Relaxed structures from a DFT study of these cases:
- atomic N on the Ru(10-11) surface; 1.5 N atoms/nm²
- subsurface interstitial N under the Ru(10-11) surface; 1.5 N atoms/nm²
- inward diffusion of N at the Ru(10-11) surface; 1.5 N atoms/nm²
- outward diffusion of N at the Ru(10-11) surface; 1.5 N atoms/nm²
- the transition state for diffusion of N into the Ru(10-11) surface; 1.5 N atoms/nm²

They can include metastable forms, forms that only their symmetry keeps from distorting, and reference structures, such as a clean host or a free molecule. Many lattices were held, and may come from another functional. Learned potentials proposed many of the starting structures, and made any amorphous part.

A slab (1 N and 60 Ru atoms), relaxed in rev-vdW-DF2 with the first 20 atoms held:
61
Lattice="8.3445 0 0 -2.6488 7.9129 0 0 0 24.1" pbc="T T F"
Ru 7.756 1.501 5.5
Ru 5.557 3.083 5.5
Ru 3.358 4.666 5.5
Ru 1.16 6.248 5.5
Ru -1.039 7.831 5.5
Ru 4.023 0.952 5.843
Ru 1.825 2.535 5.843
Ru -0.374 4.117 5.843
Ru 5.772 5.7 5.843
Ru 3.573 7.283 5.843
Ru 5.997 1.376 7.556
Ru 3.798 2.958 7.556
Ru 1.6 4.541 7.556
Ru -0.599 6.123 7.556
Ru 5.547 7.706 7.556
Ru 2.264 0.827 7.899
Ru 0.066 2.41 7.899
Ru 6.212 3.992 7.899
Ru 4.013 5.575 7.899
Ru 1.814 7.158 7.899
Ru 4.239 1.251 9.618
Ru 2.039 2.833 9.62
Ru -0.159 4.416 9.62
Ru 5.986 5.999 9.618
Ru 3.787 7.579 9.621
Ru 0.503 0.703 9.964
Ru 6.653 2.282 9.964
Ru 4.454 3.868 9.958
Ru 2.255 5.45 9.956
Ru 0.055 7.034 9.958
Ru 2.476 1.124 11.66
Ru 0.28 2.707 11.677
Ru 6.426 4.285 11.66
Ru 4.226 5.872 11.663
Ru 2.029 7.453 11.662
Ru 7.099 0.587 12.021
Ru 4.899 2.16 12.014
Ru 2.691 3.743 12.019
Ru 0.497 5.322 12.017
Ru -1.704 6.913 12.014
Ru 0.726 0.994 13.772
Ru 6.859 2.585 13.773
Ru 4.659 4.156 13.755
Ru 2.468 5.746 13.754
Ru 0.265 7.319 13.754
Ru 3.142 2.018 14.048
Ru -1.281 5.201 14.047
Ru 5.326 0.443 14.081
Ru 0.927 3.605 14.066
Ru 4.877 6.772 14.081
Ru 5.059 2.482 15.742
Ru 2.915 4.049 15.73
Ru 0.717 5.63 15.729
Ru -1.448 7.166 15.741
Ru 7.309 0.877 15.809
Ru 3.571 0.319 16.025
Ru 5.319 5.068 16.025
Ru 3.123 6.656 16.02
Ru 1.422 1.88 16.139
Ru -0.863 3.526 16.139
N -0.198 2.04 17.154

A slab (1 N and 60 Ru atoms), relaxed in rev-vdW-DF2 with the first 20 atoms held:
61
Lattice="8.3445 0 0 -2.6488 7.9129 0 0 0 24.1" pbc="T T F"
Ru 7.756 1.501 5.5
Ru 5.557 3.083 5.5
Ru 3.358 4.666 5.5
Ru 1.16 6.248 5.5
Ru -1.039 7.831 5.5
Ru 4.023 0.952 5.843
Ru 1.825 2.535 5.843
Ru -0.374 4.117 5.843
Ru 5.772 5.7 5.843
Ru 3.573 7.283 5.843
Ru 5.997 1.376 7.556
Ru 3.798 2.958 7.556
Ru 1.6 4.541 7.556
Ru -0.599 6.123 7.556
Ru 5.547 7.706 7.556
Ru 2.264 0.827 7.899
Ru 0.066 2.41 7.899
Ru 6.212 3.992 7.899
Ru 4.013 5.575 7.899
Ru 1.814 7.158 7.899
Ru 4.238 1.251 9.623
Ru 2.039 2.833 9.616
Ru -0.16 4.415 9.617
Ru 5.986 5.999 9.616
Ru 3.788 7.581 9.624
Ru 0.503 0.704 9.961
Ru 6.652 2.287 9.96
Ru 4.454 3.866 9.962
Ru 2.253 5.453 9.962
Ru 0.058 7.033 9.962
Ru 2.479 1.125 11.657
Ru 0.277 2.709 11.674
Ru 6.427 4.288 11.673
Ru 4.227 5.874 11.658
Ru 2.026 7.452 11.661
Ru 7.089 0.587 12.019
Ru 4.901 2.162 12.019
Ru 2.696 3.743 12.008
Ru 0.496 5.327 12.015
Ru -1.704 6.911 12.007
Ru 0.705 0.99 13.76
Ru 6.86 2.576 13.751
Ru 4.661 4.148 13.76
Ru 2.465 5.744 13.755
Ru 0.267 7.327 13.754
Ru 5.317 0.432 14.087
Ru 3.118 2.016 14.072
Ru 0.922 3.589 14.08
Ru -1.287 5.18 14.078
Ru 4.868 6.764 14.073
Ru 2.913 4.049 15.738
Ru 0.731 5.654 15.74
Ru -1.483 7.214 15.737
Ru 7.366 0.864 15.83
Ru 5.075 2.512 15.83
Ru 3.551 0.301 16.025
Ru 1.447 1.892 16.037
Ru 5.281 5.138 16.035
Ru 3.104 6.629 16.025
Ru -0.775 3.563 16.085
N 6.57 2.173 16.986

A slab (1 N and 60 Ru atoms), relaxed in rev-vdW-DF2 with the first 20 atoms held:
61
Lattice="8.3445 0 0 -2.6488 7.9129 0 0 0 24.1" pbc="T T F"
Ru 7.756 1.501 5.5
Ru 5.557 3.083 5.5
Ru 3.358 4.666 5.5
Ru 1.16 6.248 5.5
Ru -1.039 7.831 5.5
Ru 4.023 0.952 5.843
Ru 1.825 2.535 5.843
Ru -0.374 4.117 5.843
Ru 5.772 5.7 5.843
Ru 3.573 7.283 5.843
Ru 5.997 1.376 7.556
Ru 3.798 2.958 7.556
Ru 1.6 4.541 7.556
Ru -0.599 6.123 7.556
Ru 5.547 7.706 7.556
Ru 2.264 0.827 7.899
Ru 0.066 2.41 7.899
Ru 6.212 3.992 7.899
Ru 4.013 5.575 7.899
Ru 1.814 7.158 7.899
Ru 4.237 1.25 9.617
Ru 2.034 2.826 9.623
Ru -0.16 4.414 9.617
Ru 5.986 5.995 9.618
Ru 3.784 7.58 9.618
Ru 0.501 0.697 9.96
Ru 6.649 2.286 9.961
Ru 4.448 3.866 9.961
Ru 2.254 5.446 9.96
Ru 0.057 7.031 9.961
Ru 2.481 1.124 11.674
Ru 0.278 2.709 11.674
Ru 6.433 4.294 11.66
Ru 4.222 5.866 11.666
Ru 2.029 7.464 11.66
Ru 7.088 0.574 12.017
Ru 4.899 2.166 12.009
Ru 2.695 3.745 12.02
Ru 0.498 5.333 12.009
Ru -1.706 6.905 12.018
Ru 0.68 0.946 13.719
Ru 6.859 2.554 13.765
Ru 4.698 4.168 13.762
Ru 2.46 5.779 13.762
Ru 0.244 7.316 13.765
Ru 5.285 0.456 14.074
Ru 3.113 2.006 14.09
Ru 0.912 3.59 14.091
Ru -1.246 5.157 14.074
Ru 4.872 6.769 14.071
N 1.89 2.627 15.565
Ru 7.335 0.875 15.768
Ru 5.137 2.468 15.772
Ru 3.029 4.21 15.752
Ru 0.709 5.656 15.772
Ru -1.499 7.233 15.767
Ru 5.399 5.084 16.047
Ru 3.107 6.735 16.047
Ru 3.561 0.303 16.064
Ru -0.844 3.474 16.064
Ru 1.134 1.576 16.857

A slab (1 N and 60 Ru atoms), relaxed in rev-vdW-DF2 with the first 20 atoms held:
61
Lattice="8.3445 0 0 -2.6488 7.9129 0 0 0 24.1" pbc="T T F"
Ru 7.756 1.501 5.5
Ru 5.557 3.083 5.5
Ru 3.358 4.666 5.5
Ru 1.16 6.248 5.5
Ru -1.039 7.831 5.5
Ru 4.023 0.952 5.843
Ru 1.825 2.535 5.843
Ru -0.374 4.117 5.843
Ru 5.772 5.7 5.843
Ru 3.573 7.283 5.843
Ru 5.997 1.376 7.556
Ru 3.798 2.958 7.556
Ru 1.6 4.541 7.556
Ru -0.599 6.123 7.556
Ru 5.547 7.706 7.556
Ru 2.264 0.827 7.899
Ru 0.066 2.41 7.899
Ru 6.212 3.992 7.899
Ru 4.013 5.575 7.899
Ru 1.814 7.158 7.899
Ru 4.24 1.25 9.624
Ru 2.038 2.834 9.624
Ru -0.157 4.414 9.619
Ru 5.982 5.991 9.619
Ru 3.785 7.582 9.619
Ru 4.444 3.855 9.949
Ru 0.512 0.705 9.966
Ru 6.652 2.284 9.954
Ru 2.255 5.449 9.954
Ru 0.057 7.039 9.966
Ru 6.422 4.291 11.641
Ru 4.23 5.868 11.642
Ru 2.477 1.12 11.683
Ru 0.281 2.7 11.669
Ru 2.022 7.453 11.669
Ru 7.107 0.573 12.013
Ru 4.892 2.17 12.022
Ru 2.704 3.743 12.022
Ru 0.487 5.338 12.014
Ru -1.692 6.922 12.019
Ru 0.726 1.02 13.824
Ru 6.865 2.556 13.763
Ru 4.651 4.142 13.768
Ru 2.445 5.738 13.763
Ru 0.288 7.342 13.825
Ru -1.225 5.113 13.992
Ru 4.789 6.792 13.991
Ru 5.339 0.425 14.075
Ru 3.129 2.027 14.085
Ru 0.908 3.615 14.075
N 6.128 6.196 15.246
Ru 7.291 0.909 15.773
Ru 5.134 2.478 15.758
Ru 2.92 4.072 15.758
Ru 0.749 5.62 15.774
Ru 3.744 0.373 16.099
Ru 1.365 2.084 16.098
Ru -0.819 3.475 16.056
Ru 3.108 6.656 16.054
Ru -1.241 7.548 16.084
Ru 5.222 4.935 16.277

A slab (1 N and 60 Ru atoms), relaxed in rev-vdW-DF2 with the first 20 atoms held:
61
Lattice="8.3445 0 0 -2.6488 7.9129 0 0 0 24.1" pbc="T T F"
Ru 7.756 1.501 5.5
Ru 5.557 3.083 5.5
Ru 3.358 4.666 5.5
Ru 1.16 6.248 5.5
Ru -1.039 7.831 5.5
Ru 4.023 0.952 5.843
Ru 1.825 2.535 5.843
Ru -0.374 4.117 5.843
Ru 5.772 5.7 5.843
Ru 3.573 7.283 5.843
Ru 5.997 1.376 7.556
Ru 3.798 2.958 7.556
Ru 1.6 4.541 7.556
Ru -0.599 6.123 7.556
Ru 5.547 7.706 7.556
Ru 2.264 0.827 7.899
Ru 0.066 2.41 7.899
Ru 6.212 3.992 7.899
Ru 4.013 5.575 7.899
Ru 1.814 7.158 7.899
Ru 4.233 1.245 9.614
Ru 2.036 2.833 9.616
Ru -0.157 4.418 9.621
Ru 5.987 6.003 9.621
Ru 3.787 7.577 9.616
Ru 0.505 0.704 9.961
Ru 6.651 2.287 9.961
Ru 4.454 3.869 9.961
Ru 2.255 5.45 9.962
Ru 0.058 7.037 9.965
Ru 2.472 1.126 11.673
Ru 0.274 2.705 11.673
Ru 6.432 4.3 11.663
Ru 4.225 5.867 11.674
Ru 2.029 7.45 11.673
Ru 7.093 0.566 12
Ru 4.889 2.157 11.966
Ru 2.681 3.743 12
Ru 0.501 5.33 12.028
Ru -1.702 6.916 12.029
Ru 6.894 2.573 13.732
Ru 4.647 4.19 13.732
Ru 0.69 0.993 13.77
Ru 2.467 5.718 13.77
Ru 0.252 7.308 13.765
Ru 5.32 0.449 14.099
Ru 3.131 2.024 14.098
Ru 0.935 3.6 14.09
Ru -1.267 5.196 14.101
Ru 4.863 6.778 14.09
N 5.061 2.397 14.683
Ru 7.347 0.878 15.815
Ru 2.897 4.083 15.816
Ru 0.727 5.626 15.758
Ru -1.493 7.225 15.758
Ru 3.554 0.303 16.071
Ru 1.376 1.903 16.056
Ru -0.859 3.482 16.062
Ru 5.323 5.042 16.062
Ru 3.112 6.659 16.056
Ru 5.12 2.48 16.531

A slab (1 N and 60 Ru atoms), relaxed in rev-vdW-DF2 with the first 20 atoms held:
61
Lattice="8.3445 0 0 -2.6488 7.9129 0 0 0 24.1" pbc="T T F"
Ru 7.756 1.501 5.5
Ru 5.557 3.083 5.5
Ru 3.358 4.666 5.5
Ru 1.16 6.248 5.5
Ru -1.039 7.831 5.5
Ru 4.023 0.952 5.843
Ru 1.825 2.535 5.843
Ru -0.374 4.117 5.843
Ru 5.772 5.7 5.843
Ru 3.573 7.283 5.843
Ru 5.997 1.376 7.556
Ru 3.798 2.958 7.556
Ru 1.6 4.541 7.556
Ru -0.599 6.123 7.556
Ru 5.547 7.706 7.556
Ru 2.264 0.827 7.899
Ru 0.066 2.41 7.899
Ru 6.212 3.992 7.899
Ru 4.013 5.575 7.899
Ru 1.814 7.158 7.899
Ru 4.236 1.245 9.628
Ru 2.037 2.829 9.627
Ru -0.162 4.413 9.627
Ru 5.981 5.994 9.628
Ru 3.81 7.612 9.602
Ru 4.476 3.841 9.944
Ru 2.268 5.469 9.892
Ru 0.024 7.045 9.944
Ru 0.511 0.709 9.977
Ru 6.657 2.292 9.977
Ru 4.355 5.853 11.649
Ru 1.972 7.57 11.65
Ru 2.48 1.107 11.685
Ru 0.266 2.688 11.697
Ru 6.411 4.285 11.684
Ru 7.095 0.581 12.046
N 2.403 5.656 11.955
Ru -1.681 6.908 12.05
Ru 4.886 2.182 12.05
Ru 2.732 3.663 12.078
Ru 0.41 5.334 12.077
Ru 0.713 0.978 13.797
Ru 6.849 2.568 13.797
Ru 4.681 4.138 13.846
Ru 0.241 7.333 13.846
Ru 2.427 5.687 13.961
Ru 5.324 0.431 14.133
Ru 3.116 2.023 14.124
Ru -1.268 5.178 14.125
Ru 4.866 6.767 14.133
Ru 0.894 3.557 14.163
Ru 7.316 0.888 15.788
Ru 5.114 2.452 15.799
Ru 2.924 4.033 15.828
Ru 0.7 5.635 15.827
Ru -1.495 7.21 15.799
Ru 3.563 0.318 16.106
Ru 1.36 1.876 16.087
Ru -0.85 3.467 16.087
Ru 5.318 5.06 16.107
Ru 3.131 6.667 16.119

A slab (1 N and 60 Ru atoms), relaxed in rev-vdW-DF2 with the first 20 atoms held:
61
Lattice="8.3445 0 0 -2.6488 7.9129 0 0 0 24.1" pbc="T T F"
Ru 7.756 1.501 5.5
Ru 5.557 3.083 5.5
Ru 3.358 4.666 5.5
Ru 1.16 6.248 5.5
Ru -1.039 7.831 5.5
Ru 4.023 0.952 5.843
Ru 1.825 2.535 5.843
Ru -0.374 4.117 5.843
Ru 5.772 5.7 5.843
Ru 3.573 7.283 5.843
Ru 5.997 1.376 7.556
Ru 3.798 2.958 7.556
Ru 1.6 4.541 7.556
Ru -0.599 6.123 7.556
Ru 5.547 7.706 7.556
Ru 2.264 0.827 7.899
Ru 0.066 2.41 7.899
Ru 6.212 3.992 7.899
Ru 4.013 5.575 7.899
Ru 1.814 7.158 7.899
Ru 4.23 1.244 9.636
Ru 2.037 2.83 9.584
Ru -0.163 4.406 9.636
Ru 5.987 6 9.63
Ru 3.79 7.582 9.63
Ru 0.499 0.693 9.962
Ru 6.63 2.281 9.954
Ru 4.447 3.871 9.976
Ru 2.259 5.446 9.976
Ru 0.059 7.011 9.954
Ru 2.545 1.062 11.635
Ru 0.199 2.751 11.635
Ru 6.434 4.287 11.685
Ru 4.241 5.891 11.693
Ru 2.023 7.462 11.685
Ru 7.083 0.567 12.04
Ru 4.929 2.158 12.03
Ru 2.738 3.804 11.956
Ru 0.482 5.359 12.03
Ru -1.71 6.896 12.04
N 1.711 2.376 12.932
Ru 6.82 2.561 13.819
Ru 4.672 4.162 13.806
Ru 2.464 5.751 13.805
Ru 0.264 7.28 13.819
Ru 0.662 0.919 13.89
Ru 5.303 0.429 14.123
Ru -1.276 5.165 14.124
Ru 4.858 6.748 14.101
Ru 3.209 1.964 14.201
Ru 0.844 3.666 14.201
Ru 7.319 0.885 15.798
Ru 5.12 2.484 15.83
Ru 2.929 4.069 15.812
Ru 0.73 5.643 15.829
Ru -1.483 7.222 15.798
Ru 3.572 0.317 16.094
Ru -0.832 3.487 16.094
Ru 5.314 5.061 16.082
Ru 3.112 6.645 16.081
Ru 1.377 1.913 16.151

A slab (1 N and 60 Ru atoms), relaxed in rev-vdW-DF2 with the first 20 atoms held:
61
Lattice="8.3445 0 0 -2.6488 7.9129 0 0 0 24.1" pbc="T T F"
Ru 7.756 1.501 5.5
Ru 5.557 3.083 5.5
Ru 3.358 4.666 5.5
Ru 1.16 6.248 5.5
Ru -1.039 7.831 5.5
Ru 4.023 0.952 5.843
Ru 1.825 2.535 5.843
Ru -0.374 4.117 5.843
Ru 5.772 5.7 5.843
Ru 3.573 7.283 5.843
Ru 5.997 1.376 7.556
Ru 3.798 2.958 7.556
Ru 1.6 4.541 7.556
Ru -0.599 6.123 7.556
Ru 5.547 7.706 7.556
Ru 2.264 0.827 7.899
Ru 0.066 2.41 7.899
Ru 6.212 3.992 7.899
Ru 4.013 5.575 7.899
Ru 1.814 7.158 7.899
Ru 3.779 7.57 9.464
Ru 4.239 1.265 9.635
Ru 2.054 2.84 9.639
Ru -0.158 4.432 9.639
Ru 5.999 6.004 9.635
Ru 0.527 0.736 9.987
Ru 6.676 2.316 9.987
Ru 4.478 3.856 9.965
Ru 2.24 5.431 9.971
Ru 0.036 7.053 9.965
N 3.7 7.459 11.34
Ru 2.498 1.166 11.702
Ru 0.341 2.792 11.686
Ru 6.459 4.322 11.702
Ru 4.279 5.709 11.724
Ru 1.857 7.452 11.725
Ru 4.918 2.211 12.072
Ru 2.71 3.749 12.076
Ru 0.496 5.343 12.076
Ru -1.662 6.948 12.073
Ru 7.285 0.846 12.251
Ru 4.692 4.215 13.842
Ru 2.498 5.789 13.831
Ru 0.309 7.37 13.843
Ru 0.824 1.048 13.889
Ru 6.879 2.697 13.888
Ru 3.182 2.064 14.147
Ru 0.962 3.654 14.14
Ru -1.251 5.254 14.147
Ru 5.37 0.514 14.178
Ru 4.929 6.838 14.177
Ru 7.365 0.959 15.847
Ru 5.158 2.531 15.847
Ru 2.957 4.115 15.81
Ru 0.766 5.693 15.811
Ru -1.436 7.276 15.847
Ru 3.612 0.37 16.117
Ru 1.425 1.965 16.136
Ru -0.786 3.557 16.136
Ru 5.351 5.125 16.115
Ru 3.154 6.698 16.104

A slab (1 N and 60 Ru atoms), relaxed in rev-vdW-DF2 with the first 20 atoms held:
61
Lattice="8.3445 0 0 -2.6488 7.9129 0 0 0 24.1" pbc="T T F"
Ru 7.756 1.501 5.5
Ru 5.557 3.083 5.5
Ru 3.358 4.666 5.5
Ru 1.16 6.248 5.5
Ru -1.039 7.831 5.5
Ru 4.023 0.952 5.843
Ru 1.825 2.535 5.843
Ru -0.374 4.117 5.843
Ru 5.772 5.7 5.843
Ru 3.573 7.283 5.843
Ru 5.997 1.376 7.556
Ru 3.798 2.958 7.556
Ru 1.6 4.541 7.556
Ru -0.599 6.123 7.556
Ru 5.547 7.706 7.556
Ru 2.264 0.827 7.899
Ru 0.066 2.41 7.899
Ru 6.212 3.992 7.899
Ru 4.013 5.575 7.899
Ru 1.814 7.158 7.899
Ru 4.245 1.242 9.635
Ru 2.045 2.841 9.632
Ru -0.17 4.42 9.635
Ru 5.983 5.987 9.617
Ru 3.778 7.574 9.617
Ru 4.475 3.813 9.926
Ru 2.196 5.453 9.926
Ru 0.517 0.719 9.958
Ru 6.658 2.281 9.961
Ru 0.05 7.038 9.961
Ru 4.087 5.677 11.551
Ru 2.508 1.151 11.681
Ru 0.295 2.744 11.681
Ru 6.435 4.281 11.685
Ru 2.017 7.461 11.685
Ru 7.083 0.765 12.053
Ru 4.896 2.17 12.056
Ru 2.674 3.714 12.067
Ru 0.504 5.331 12.057
Ru -1.522 6.96 12.053
N 5.001 6.948 12.545
Ru 0.761 1.056 13.847
Ru 6.869 2.63 13.836
Ru 4.669 4.174 13.816
Ru 2.477 5.752 13.815
Ru 0.314 7.348 13.836
Ru 5.347 0.463 14.149
Ru 3.153 2.041 14.111
Ru 0.936 3.637 14.11
Ru -1.257 5.217 14.149
Ru 4.917 6.83 14.425
Ru 5.135 2.508 15.798
Ru 2.95 4.097 15.793
Ru 0.749 5.664 15.797
Ru 7.332 0.977 15.872
Ru -1.4 7.263 15.871
Ru 3.613 0.369 16.111
Ru 1.404 1.95 16.104
Ru -0.795 3.542 16.111
Ru 5.358 5.053 16.143
Ru 3.092 6.684 16.143

A slab (1 N and 60 Ru atoms), relaxed in rev-vdW-DF2 with the first 20 atoms held:
61
Lattice="8.3445 0 0 -2.6488 7.9129 0 0 0 24.1" pbc="T T F"
Ru 7.756 1.501 5.5
Ru 5.557 3.083 5.5
Ru 3.358 4.666 5.5
Ru 1.16 6.248 5.5
Ru -1.039 7.831 5.5
Ru 4.023 0.952 5.843
Ru 1.825 2.535 5.843
Ru -0.374 4.117 5.843
Ru 5.772 5.7 5.843
Ru 3.573 7.283 5.843
Ru 5.997 1.376 7.556
Ru 3.798 2.958 7.556
Ru 1.6 4.541 7.556
Ru -0.599 6.123 7.556
Ru 5.547 7.706 7.556
Ru 2.264 0.827 7.899
Ru 0.066 2.41 7.899
Ru 6.212 3.992 7.899
Ru 4.013 5.575 7.899
Ru 1.814 7.158 7.899
Ru 4.243 1.247 9.619
Ru 2.034 2.836 9.62
Ru -0.158 4.414 9.616
Ru 5.988 6 9.615
Ru 3.786 7.582 9.615
Ru 0.501 0.706 9.96
Ru 6.653 2.288 9.962
Ru 4.448 3.86 9.964
Ru 2.257 5.452 9.96
Ru 0.06 7.029 9.96
Ru 2.477 1.121 11.626
Ru 0.271 2.709 11.679
Ru 6.44 4.279 11.671
Ru 4.213 5.881 11.671
Ru 2.033 7.446 11.679
Ru 7.087 0.587 12.028
Ru 4.903 2.149 12.007
Ru 2.681 3.748 12.006
Ru 0.507 5.323 12.028
Ru -1.701 6.912 12.012
Ru 4.73 4.252 13.666
Ru 0.701 0.982 13.752
Ru 6.862 2.594 13.806
Ru 2.482 5.747 13.806
Ru 0.259 7.306 13.751
Ru 3.049 1.916 14.001
Ru 5.319 0.451 14.117
Ru 0.94 3.605 14.115
Ru -1.251 5.192 14.083
Ru 4.871 6.791 14.082
N 3.977 3.201 15.121
Ru 7.389 0.893 15.751
Ru 0.701 5.708 15.751
Ru -1.508 7.179 15.759
Ru 3.533 0.319 16.06
Ru 1.38 1.869 16.061
Ru 5.324 2.337 16.105
Ru -0.754 3.522 16.089
Ru 2.725 4.204 16.1
Ru 5.331 5.087 16.059
Ru 3.131 6.729 16.091

A slab (1 N and 60 Ru atoms), relaxed in rev-vdW-DF2 with the first 20 atoms held:
61
Lattice="8.3445 0 0 -2.6488 7.9129 0 0 0 24.1" pbc="T T F"
Ru 7.756 1.501 5.5
Ru 5.557 3.083 5.5
Ru 3.358 4.666 5.5
Ru 1.16 6.248 5.5
Ru -1.039 7.831 5.5
Ru 4.023 0.952 5.843
Ru 1.825 2.535 5.843
Ru -0.374 4.117 5.843
Ru 5.772 5.7 5.843
Ru 3.573 7.283 5.843
Ru 5.997 1.376 7.556
Ru 3.798 2.958 7.556
Ru 1.6 4.541 7.556
Ru -0.599 6.123 7.556
Ru 5.547 7.706 7.556
Ru 2.264 0.827 7.899
Ru 0.066 2.41 7.899
Ru 6.212 3.992 7.899
Ru 4.013 5.575 7.899
Ru 1.814 7.158 7.899
Ru 4.24 1.251 9.623
Ru 2.039 2.834 9.623
Ru -0.158 4.415 9.616
Ru 5.985 5.995 9.615
Ru 3.787 7.582 9.616
Ru 0.508 0.704 9.96
Ru 6.653 2.286 9.959
Ru 4.451 3.864 9.959
Ru 2.255 5.452 9.958
Ru 0.057 7.035 9.961
Ru 2.477 1.122 11.66
Ru 0.275 2.707 11.665
Ru 6.424 4.29 11.67
Ru 4.228 5.87 11.67
Ru 2.029 7.45 11.665
Ru 7.093 0.577 12.01
Ru 4.893 2.163 12.023
Ru 2.697 3.744 12.022
Ru 0.494 5.327 12.01
Ru -1.704 6.907 12.014
Ru 0.705 0.987 13.757
Ru 6.856 2.569 13.76
Ru 4.671 4.172 13.759
Ru 2.46 5.734 13.761
Ru 0.262 7.311 13.755
Ru 3.113 2.006 14.031
Ru 5.319 0.431 14.079
Ru 0.92 3.596 14.079
Ru -1.264 5.177 14.076
Ru 4.862 6.775 14.076
Ru 7.316 0.88 15.744
Ru 0.713 5.634 15.744
Ru -1.49 7.203 15.729
Ru 5.126 2.494 15.804
Ru 2.938 4.069 15.803
Ru -0.827 3.468 16.04
Ru 5.348 5.11 16.043
Ru 3.103 6.647 16.04
Ru 3.6 0.331 16.065
Ru 1.373 1.936 16.066
N 3.268 2.219 16.713
